Compound	Symmetry	Case	lab value	Functional	Result
In$_{4}$Al$_{2}$N$_{5}$Sb	Cm, no. 8	-	-	PET-MAD-S 1.6 (machine-learned potential)	lowest optical phonon at the zone centre (negative if imaginary) -59.05 cm⁻¹
C$_{3}$Si	P3m1, no. 156	+2.4% [0001]/[1-100] shear strain	-	DFT (PBEsol)	lowest optical phonon at the zone centre (negative if imaginary) 317.1 cm⁻¹; mean electronic relative permittivity 7.339; long-wavelength refractive index (mean over directions) 2.709
lonsdaleite (C)	-	-	-	DFT-LDA	lowest optical phonon at the zone centre (negative if imaginary) 528.5 cm⁻¹
InAlO$_{3}$	R3c, no. 161	in the InGaO$_{3}$ lattice	-	DFT (PBE)	lowest optical phonon at the zone centre (negative if imaginary) 126.7 cm⁻¹
hexagonal diamond Si	P6$_{3}$/mmc, no. 194	[1-100] axis strained uniaxially by +0.5%	-	DFT-LDA	lowest optical phonon at the zone centre (negative if imaginary) 99.29 cm⁻¹
In$_{2}$AlN$_{2}$As	Imm2, no. 44	-	-	DFT (PBEsol)	lowest optical phonon at the zone centre (negative if imaginary) 99.62 cm⁻¹
CuAu-ordered GaAs$_{0.5}$Sb$_{0.5}$	-	biaxial ε$_{∥}$ = -1.2%, (001) plane	-	DFT-LDA	lowest optical phonon at the zone centre (negative if imaginary) 61.12 cm⁻¹
In2NP	P3m1	-	-	CHGNet 0.3.0 (machine-learned potential)	lowest optical phonon at the zone centre (negative if imaginary) 30.21 cm⁻¹
Sr2Ca2Sb2O	Imm2	-	-	DFT (PBEsol)	lowest optical phonon at the zone centre (negative if imaginary) 63.28 cm⁻¹
SnHfO$_{4}$	Cmmm, no. 65	-	-	DFT (PBE)	lowest optical phonon at the zone centre (negative if imaginary) 117.2 cm⁻¹; mean electronic relative permittivity 4.526; long-wavelength refractive index (mean over directions) 2.127
L10 PtNi	P4/mmm, no. 123	-	-	SevenNet-0 (machine-learned potential)	lowest optical phonon at the zone centre (negative if imaginary) 141.3 cm⁻¹
cotunnite-type ZrO$_{2}$	-	-	ZrO2 (phase not stated): electronic permittivity = 4.8 (from refractive index squared), refractive index = 2.2 (mean index)	r2SCAN meta-GGA	lowest optical phonon at the zone centre (negative if imaginary) 112.2 cm⁻¹; mean electronic relative permittivity 5.763; long-wavelength refractive index (mean over directions) 2.401
LiPb$_{2}$ReO$_{6}$	Fm-3m, no. 225	-	-	DFT (PBE)	lowest optical phonon at the zone centre (negative if imaginary) -138.7 cm⁻¹
MoSe2	-	sheet, +1% uniaxial strain along a shortest lattice vector, other dimensions held	-	Stillinger-Weber (force field)	lowest optical phonon at the zone centre (negative if imaginary) 166.5 cm⁻¹
TiNbSi$_{2}$	Pmmm, no. 47	-	-	PET-MAD-S 1.6 (machine-learned potential)	lowest optical phonon at the zone centre (negative if imaginary) -113.3 cm⁻¹
BaAl$_{2}$TiO$_{6}$	I-42m, no. 121	-	-	MACE-MPA-0+D3(BJ) (machine-learned potential)	lowest optical phonon at the zone centre (negative if imaginary) -275.7 cm⁻¹